First-principles data

vanadium aluminium carbide (V$_2$AlC) (space group No. 194), Mg diffusion via vacancies, on the Al sublattice, in a pair with one Al vacancy by r2SCAN → magnetic moment of Mg in the lowest-energy state 0 μB, ΔV$_{rel}$ (ground state) 3.1 Å3, shortest Mg–V interatomic distance in the most stable configuration 2.75 angstrom, shortest Mg–Al interatomic distance in the most stable configuration 2.88 angstrom
a-InGaZnO (In:Ga:Zn = 3:2:1), O atom (bonded to 3 In and 1 Zn; 3.06 Å from the defect) at an O vacancy holding two H (charge +2; as one H on metal and a hydroxyl; the missing O was bonded to 1 In, 1 Ga and 1 Zn; nearest metals Zn at 1.9 Å, Ga at 1.9 Å, In at 2.3 Å, Ga at 3.3 Å and In at 3.7 Å) by LAK on r2SCAN geometries (remark: such values missed their lab check; a learned potential made the glass; the sign means little, as η is near 1) → C_Q(¹⁷O) -1.91 MHz
monoclinic zirconium(IV) oxide, La-Ta pair ($\mathrm{La_{Zr}}$–$\mathrm{Ta_{Zr}}$), charge +1, spin 1/2, about C1 symmetry, nucleus: Ta with 7 O at 1.90 to 2.33 Å, part of the defect, 2.12 Å from the atom with the most spin by DD-PBE0 on HSE06 geometries (remark: a lower, rearranged state exists) → integrated spin magnetization in the atom's Voronoi volume -0.020 electrons
ordinary bond between two Si atoms near the boundary between SiO$_2$ and Si$_{0.5}$Ge$_{0.5}$(001) epitaxially strained to Si, 1.6 Å into the Si0.5Ge0.5 from interface 1, total charge 0, reaction: Si-Si + HCl → Si-Cl + H-Si by RPBE (remark: one path at one site in one model; more than one step, with one saddle converged; not checked against measurements) → E$_{TS}$ relative to neutral site + HCl(g) 2.60 eV